At the HLE17 level, rhombohedral Al2B2P3Sb(11-20) surface (R3m) (t_film = 3.7 Å) shows an E_vac − E_CBM of 5.13 eV.
According to PBEsol+D3(BJ), a thin (11-20)-oriented layer of ordered Cs0.8K0.2H (thickness ≈ 9 Å, indices referred to the ordered cell, Rb substituted for the outermost Cs) has a valence band maximum below the vacuum level of 2.85 eV.
According to hybrid DFT (HSE06), the (100) surface of Mg4RhNi (I422) (6.2 Å film) has a workfunction of 3.45 eV.
At the BEEF-vdW level, the (11-20) surface of Cd3Hg2SeTe4 (R3m) (9.1 Å film) shows an E_vac − E_CBM of 4.39 eV.
According to DFT (PBEsol), tetragonal Hf4Ni4Al2SbAs (I-4) has a formation energy of -0.68 eV/atom.
At the DFT (LDA) level, neutral antisite sulfur on the tin sublattice (SSn) (site 2 of 2) in trigonal Nb2Sn2S7Se (P3m1) (vs. pure elements, 36 atoms/cell) (remark: doubtful: it includes the strain energy of another functional's geometry) shows a defect formation enthalpy ΔHf of 2.28 eV.
According to r2SCAN+rVV10, an isolated sheet of rhombohedral SiC (R3m) (2 ML) (remark: doubtful) has an E_vac − E_CBM of 2.64 eV. Experiment gives SiC (6H, P63mc) an electron affinity of 3.45 eV.
According to r2SCAN+D3(BJ)-ATM, Ti4VGa5 (P4/mmm) has a calculated band gap Eg of 0.00 eV.
According to AM05, Cu3ScIn2O6 (C2/m) has a G_Hill of 33.42 GPa, a VRH Young's modulus of 92.26 GPa, a Poisson's ratio from the Hill-averaged bulk and shear moduli of 0.380, a longitudinal sound velocity vl (polycrystalline) of 5.492 km/s, a transverse acoustic velocity vT in polycrystalline form of 2.415 km/s and an elastic-constant Debye temperature TD of 340.5 K.
At the DFT (PBEsol) level, gold replacing aluminum (AuAl) in cubic MnFe2Al (Fm-3m) (1 out of 8) (remark: not the ground state) shows an average DOS within approximately ±0.4 eV of the Fermi level of 1.118 states/eV per atom, a spin polarization P close to the Fermi level of 59.77 %, a M_tot per cell of 15.35 Bohr magnetons and a largest on-site spin moment of 2.236 Bohr magnetons.
At the DFT (r2SCAN) level, trigonal Pd3AgCu2(10-10) surface (P-3m1) (t_film = 7.1 Å) shows a workfunction of 4.77 eV.
At the hybrid DFT (HSE06) level, cubic TiPdNiAl(110) surface (F-43m) (t_film = 10.6 Å) shows a workfunction of 4.26 eV.